Simulation summary

| Compound | Symmetry | Case | Theory | Remark | Result |
|---|---|---|---|---|---|
| Ru | P63/mmc | free-standing 1.35 nm thick (11-20) film, 10 atomic layers, 300 K, current along [1-100] | DFT-r2SCAN | not checked against measurements; magnetic here, unlike the bulk, perhaps spuriously; functionals differ widely on its moments | ballistic conductance normalised to width 13.1 G₀/nm; conductance per unit cross-section in the ballistic limit 0.749 ×10¹⁵ S/m²; ballistic conductance per unit area relative to bulk 0.533; conductivity normalised by its bulk value at the same constant τ 0.238; majority-spin ballistic conductance fraction G_maj/(G_maj + G_min) 55 % |
| iridium | Fm-3m | free-standing (111) nanofilm (thickness 0.89 nm), 4 atomic layers, 300 K, current along [10-1] | DFT-r2SCAN | not checked against measurements | ballistic conductance normalised to width 19.5 G₀/nm; conductance per unit cross-section in the ballistic limit 1.69 ×10¹⁵ S/m²; ballistic conductance per unit area relative to bulk 0.845; conductivity normalised by its bulk value at the same constant τ 0.660 |
| NiAl | Pm-3m | free-standing 1.21 nm thick (110) film, 6 atomic layers, with 8.6 F atoms/nm² adsorbed in an ordered layer on the top face, 300 K, current along [001] | PBEsol on rescaled r2SCAN geometries | not checked against measurements | width-normalised ballistic conductance for a chemical potential shift of -0.2 eV 12.0 G₀/nm; width-normalised ballistic conductance for a chemical potential shift of -0.1 eV 13.2 G₀/nm; width-normalised ballistic conductance for a chemical potential shift of +0.1 eV 14.5 G₀/nm; width-normalised ballistic conductance for a chemical potential shift of +0.2 eV 14.3 G₀/nm |
| cobalt disilicide | Fm-3m | free-standing (110) nanofilm (thickness 1.88 nm), 10 atomic layers, 300 K, current along [001] | RPBE on rescaled r2SCAN geometries | not checked against measurements | width-normalised ballistic conductance for a chemical potential shift of -0.2 eV 12.5 G₀/nm; width-normalised ballistic conductance for a chemical potential shift of -0.1 eV 11.3 G₀/nm; width-normalised ballistic conductance for a chemical potential shift of +0.1 eV 11.7 G₀/nm; width-normalised ballistic conductance for a chemical potential shift of +0.2 eV 13.1 G₀/nm |